DFT results

- PtRu<sub>2</sub> (#189): HISS N(E) within ~0.2 eV of E<sub>F</sub> 0.942 states/eV per atom
- Cu<sub>2</sub>PbTe<sub>3</sub> (#44), at the lattice parameters of Cu<sub>2</sub>SnTe<sub>3</sub>: DFT-LDA N(E) within ~0.2 eV of E<sub>F</sub> 0.509 states/eV per atom
- BaInNi (#187): HSEsol N(E) within ~0.2 eV of E<sub>F</sub> 0.720 states/eV per atom, avg. Fermi velocity v<sub>F</sub> 4.525 10⁵ m/s
- GeNSc<sub>2</sub> (#194): HSE06 hybrid DFT N(E) within ~0.2 eV of E<sub>F</sub> 0.215 states/eV per atom, G<sub>H</sub> 91.88 GPa, E<sub>VRH</sub> 224.1 GPa, elastic constant C<sub>11</sub> 246.8 GPa, elastic constant C<sub>12</sub> 70.89 GPa, elastic constant C<sub>13</sub> 73.85 GPa
- Rh<sub>5</sub>Ti (#65): HISS N(E) within ~0.2 eV of E<sub>F</sub> 0.572 states/eV per atom, G<sub>H</sub> 153.1 GPa, E<sub>VRH</sub> 388.2 GPa, Poisson's ratio (Voigt–Reuss–Hill average) 0.268, longitudinal acoustic velocity (polycrystalline average) 6.491 km s⁻¹, isotropic aggregate V<sub>S</sub> 3.655 km s⁻¹
- HfRh<sub>2</sub>Zn (#47), at the lattice parameters of TaRh<sub>2</sub>Zn: r²SCAN+SOC N(E) within ~0.2 eV of E<sub>F</sub> 0.276 states/eV per atom, avg. Fermi velocity v<sub>F</sub> 6.069 10⁵ m/s
- LaNiO2 (P4/mmm): DFT (PBEsol) N(E) within ~0.2 eV of E<sub>F</sub> 0.317 states/eV per atom, avg. Fermi velocity v<sub>F</sub> 4.844 10⁵ m/s, electron spin polarization in an energy window around E<sub>F</sub> -6.69 %, highest spin moment of any atom 0.094 Bohr magnetons
- BaGa2H2 (P-3m1): HSEsol N(E) within ~0.2 eV of E<sub>F</sub> 0.030 states/eV per atom
- rock-salt aluminium arsenide: HSE06 hybrid DFT N(E) within ~0.2 eV of E<sub>F</sub> 0.306 states/eV per atom, avg. Fermi velocity v<sub>F</sub> 8.664 10⁵ m/s
- AgCu<sub>2</sub>Hf<sub>3</sub> (#123): vdW-DF-cx N(E) within ~0.2 eV of E<sub>F</sub> 1.285 states/eV per atom
- GaLa<sub>4</sub>Mg<sub>3</sub> (#166): r²SCAN+SOC N(E) within ~0.2 eV of E<sub>F</sub> 1.051 states/eV per atom
- Ag<sub>2</sub>Ti (#191): DFT (PBEsol) N(E) within ~0.2 eV of E<sub>F</sub> 0.817 states/eV per atom, avg. Fermi velocity v<sub>F</sub> 3.904 10⁵ m/s, G<sub>H</sub> 43.12 GPa, E<sub>VRH</sub> 116.6 GPa, elastic constant C<sub>11</sub> 216.9 GPa, elastic constant C<sub>12</sub> 120.7 GPa
- AlGe<sub>3</sub>Ni<sub>4</sub> (#229): DFT-LDA N(E) within ~0.2 eV of E<sub>F</sub> 0.433 states/eV per atom
- MoNb<sub>2</sub>Ta (#71), at the lattice parameters of HfNb<sub>2</sub>Mo: LDA (VWN) N(E) within ~0.2 eV of E<sub>F</sub> 1.023 states/eV per atom, avg. Fermi velocity v<sub>F</sub> 4.448 10⁵ m/s
- La6Cu3Ni (Amm2), +0.5% uniaxial strain along [010]: AM05 (remark: doubtful) N(E) within ~0.2 eV of E<sub>F</sub> 1.098 states/eV per atom
- Si2GeSn (R3m): WC N(E) within ~0.2 eV of E<sub>F</sub> 0.083 states/eV per atom
- BPt<sub>2</sub> (#194): r²SCAN+SOC N(E) within ~0.2 eV of E<sub>F</sub> 0.546 states/eV per atom
- CN<sub>3</sub>Ti<sub>4</sub> (#10): HSE12 N(E) within ~0.2 eV of E<sub>F</sub> 0.227 states/eV per atom
- Pt2ZnGa2 (P-3m1): DFT (PBEsol) N(E) within ~0.2 eV of E<sub>F</sub> 0.289 states/eV per atom, G<sub>H</sub> 49.23 GPa, E<sub>VRH</sub> 133.7 GPa, elastic constant C<sub>11</sub> 215.2 GPa, elastic constant C<sub>12</sub> 117.0 GPa, elastic constant C<sub>13</sub> 123.5 GPa
- NiAgGaAl (F-43m): DFT (PBEsol) N(E) within ~0.2 eV of E<sub>F</sub> 0.256 states/eV per atom, avg. Fermi velocity v<sub>F</sub> 10.06 10⁵ m/s, G<sub>H</sub> 24.69 GPa, E<sub>VRH</sub> 69.81 GPa, elastic constant C<sub>11</sub> 144.4 GPa, elastic constant C<sub>12</sub> 129.6 GPa
- Cu<sub>3</sub>Ti (#139), at the lattice parameters of TiAl<sub>3</sub>: r²SCAN+D3(BJ) N(E) within ~0.2 eV of E<sub>F</sub> 0.724 states/eV per atom, avg. Fermi velocity v<sub>F</sub> 2.903 10⁵ m/s, electron spin polarization in an energy window around E<sub>F</sub> 36.66 %, highest spin moment of any atom 0.692 Bohr magnetons
- sudovikovite (platinum(IV) selenide), uniaxial strain ∥ [11-20]: +1%: DFT-LDA (remark: doubtful: it relaxed to a cell whose proportions differ from the given one's by over 8%) N(E) within ~0.2 eV of E<sub>F</sub> 0.276 states/eV per atom, avg. Fermi velocity v<sub>F</sub> 4.757 10⁵ m/s, strain energy 0.880 meV atom⁻¹, stress along the uniaxial loading direction (positive for tension) 1.474 GPa
- Sn2Si2CGe3 (Amm2): r2SCAN meta-GGA N(E) within ~0.2 eV of E<sub>F</sub> 0.110 states/eV per atom
- beta-nickel monoaluminide, +2% [110] uniaxial strain, lateral dimensions fixed: r2SCAN meta-GGA N(E) within ~0.2 eV of E<sub>F</sub> 0.414 states/eV per atom, avg. Fermi velocity v<sub>F</sub> 7.031 10⁵ m/s, strain energy 4.789 meV atom⁻¹, stress along the uniaxial loading direction (positive for tension) 6.357 GPa